crystal	symmetry	theory	result
Na2Ca3US6	#12	r2SCAN meta-GGA	NN U–S separation 2.71 Å; NN Ca–S separation 2.79 Å; NN Na–S separation 2.88 Å
CsBeSbTe3	#11	r2SCAN+rVV10	NN Be–Te separation 2.46 Å; NN Sb–Te separation 2.88 Å; NN Cs–Te separation 3.81 Å
GaAl5	#164	r2SCAN meta-GGA	shortest Al–Al bond length 2.80 Å; NN Ga–Al separation 2.82 Å
Ra2AgO3	#71	r2SCAN meta-GGA	NN Ag–O separation 2.13 Å; NN Ra–O separation 2.75 Å
Ba2SmCu3O7	Pmmm	r2SCAN meta-GGA	NN Cu–O separation 1.85 Å; NN Sm–O separation 2.43 Å; NN Ba–O separation 2.75 Å
C15H15N3O3S	P-1	r2SCAN+rVV10	NN H–N separation 1.01 Å; NN C–H separation 1.08 Å; NN C–O separation 1.23 Å; NN C–N separation 1.34 Å; shortest C–C bond length 1.38 Å; NN O–S separation 1.45 Å
CaScAuZn	#99	r2SCAN meta-GGA	NN Sc–Au separation 2.85 Å; NN Sc–Zn separation 2.88 Å; NN Ca–Zn separation 3.20 Å
IrSi64	#166	r2SCAN meta-GGA	shortest Si–Si bond length 2.32 Å; NN Ir–Si separation 2.38 Å
Na4In3GaO8	R-3m	r2SCAN meta-GGA	NN Ga–O separation 2.07 Å; NN In–O separation 2.18 Å; NN Na–O separation 2.39 Å
RhAu5	#8	r2SCAN meta-GGA	shortest Au–Au bond length 2.82 Å; NN Rh–Au separation 2.82 Å
Ag3TaSe4	#215	r2SCAN+rVV10	NN Ta–Se separation 2.47 Å; NN Ag–Se separation 2.61 Å
V3(P2O7)2	#14	r2SCAN+U	NN P–O separation 1.49 Å; NN V–O separation 1.94 Å
BaSb2B2O7	R32	r2SCAN meta-GGA	NN B–O separation 1.46 Å; NN Sb–O separation 1.95 Å; NN Ba–O separation 2.82 Å
RbSH	P21/m	r2SCAN+rVV10	NN H–S separation 1.35 Å; NN Rb–S separation 3.38 Å
Rb2Sc4O7	#162	r2SCAN meta-GGA	NN Sc–O separation 1.96 Å; NN Rb–O separation 3.03 Å
KCuPuS3	#63	r2SCAN meta-GGA	NN Cu–S separation 2.28 Å; NN Pu–S separation 2.70 Å; NN K–S separation 3.22 Å
C32H30Mn2N2O10	#2	r2SCAN+rVV10	NN H–O separation 0.98 Å; NN H–C separation 1.08 Å; NN C–O separation 1.25 Å; NN N–C separation 1.34 Å; shortest C–C bond length 1.35 Å; NN Mn–O separation 2.11 Å
Sr3Al2Bi4	#15	r2SCAN+rVV10	NN Al–Bi separation 2.74 Å; NN Sr–Bi separation 3.29 Å
MoNi9Sn2	#123	r2SCAN meta-GGA	NN Mo–Ni separation 2.51 Å; shortest Ni–Ni bond length 2.51 Å; NN Ni–Sn separation 2.59 Å
RbAuPSeS2	#12	r2SCAN+rVV10	NN P–S separation 2.07 Å; NN P–Se separation 2.14 Å; NN Au–S separation 2.30 Å; NN Rb–S separation 3.46 Å
LaFe2PaO8	#119	r2SCAN+U	NN Fe–O separation 1.70 Å; NN Pa–O separation 2.19 Å; NN La–O separation 2.42 Å
C18H12F3NO3	#2	r2SCAN+rVV10	NN C–H separation 1.08 Å; NN C–O separation 1.20 Å; shortest C–C bond length 1.34 Å; NN C–F separation 1.35 Å; NN C–N separation 1.37 Å
TiPt3Al2	#164	r2SCAN meta-GGA	NN Pt–Al separation 2.49 Å; NN Ti–Pt separation 2.64 Å
Ni2PtZn	#123	r2SCAN meta-GGA	shortest Ni–Ni bond length 2.58 Å; NN Pt–Zn separation 2.58 Å
ordered Rb0.6Na0.4I0.6Cl0.4	#139	r2SCAN+rVV10	NN Na–Cl separation 2.68 Å; NN Rb–Cl separation 3.18 Å; NN Rb–I separation 3.56 Å
Ti4ZnAlO2	P-6m2	r2SCAN meta-GGA	NN Ti–O separation 2.12 Å; NN Ti–Zn separation 2.76 Å; NN Ti–Al separation 2.77 Å
Sc3MgO	Cmmm	r2SCAN meta-GGA	NN Sc–O separation 2.19 Å; shortest Mg–Mg bond length 3.07 Å
calcium pyrosulfate	#2	r2SCAN meta-GGA	NN S–O separation 1.44 Å; NN Ca–O separation 2.32 Å
C14H15O22S4Sc3	#2	r2SCAN+rVV10	NN H–O separation 0.97 Å; NN H–C separation 1.08 Å; NN C–O separation 1.26 Å; shortest C–C bond length 1.39 Å; NN O–S separation 1.44 Å; NN Sc–O separation 2.01 Å
ordered Ba0.5Ca0.5NiSi	#99	r2SCAN+rVV10	NN Ni–Si separation 2.27 Å; NN Ca–Ni separation 3.05 Å; NN Ba–Si separation 3.32 Å
D03 vanadium-gallium	-	r2SCAN meta-GGA	NN V–Ga separation 2.63 Å; shortest V–V bond length 2.63 Å
AgBiTeO6	#163	r2SCAN meta-GGA	NN Te–O separation 1.95 Å; NN Bi–O separation 2.13 Å; NN Ag–O separation 2.46 Å